K3Ag(SO4)2 (space group P-3m1) by DFT-r2SCAN -> volume 14.9 Å³/atom
LiBrF6 (space group C2/m) by r2SCAN+rVV10 -> hole density of states mass 6.7 m_e, effective density of valence states at 300 K 4.4e+20 per cm³, distance to the next valence band 1.38 eV
Sr2Cu2Zn3 (space group C2/m) by DFT-r2SCAN -> bulk modulus 52 GPa
orthorhombic SrBi₂OsO₈ (strontium bismuth osmium oxide) (space group No. 65) by r2SCAN + spin-orbit coupling -> valence spin splitting 0.00 meV, valence spin splitting coefficient α 0.00 eV Å, conduction spin splitting 0.00 meV, conduction spin splitting coefficient α 0.00 eV Å
Nd3RuO7 (space group Amm2) by DFT-r2SCAN -> nearest neighbours (Ru–O) 1.92 Å, nearest neighbours (Nd–O) 2.28 Å
Ta4Cr (space group I4/m) by DFT-r2SCAN -> states at the Fermi level per eV per atom of its element (Ta 5d) 0.91, states at the Fermi level per eV per atom of its element (Cr 3d) 0.82
Hf2PdAl8 (space group P4/mmm) by DFT-r2SCAN -> mean Bader basin volume (Hf) 17.0 Å³, mean Bader basin volume (Pd) 32.6 Å³, mean Bader basin volume (Al) 14.9 Å³
monoclinic MgCrP₂O₇ (space group No. 5) by r2SCAN+U -> net magnetic moment 0.00 μB/atom
orthorhombic Y-Sc-Ga compound YSc₂Ga₄ (space group No. 71) by DFT-r2SCAN -> mean Bader basin volume (Y) 16.6 Å³, mean Bader basin volume (Sc) 12.9 Å³, mean Bader basin volume (Ga) 25.1 Å³
tetragonal CdSb₂ (cadmium antimonide) (space group No. 98) by r2SCAN+rVV10 -> electron mass (in the ab plane) 0.21 m_e, electron mass (along c) 0.088 m_e
monoclinic Mg₅ZnCl₁₂ (magnesium zinc chloride) (space group No. 12) by r2SCAN+rVV10 -> mean Bader charge (Mg) 1.74 e, mean Bader charge (Zn) 1.23 e, mean Bader charge (Cl) -0.83 e
Sc2Zr3NbN6 (space group C2/m) by DFT-r2SCAN -> colour CIELAB (L*) 91, colour CIELAB (a*) -6, colour CIELAB (b*) 24, colour CIELAB (C*) 25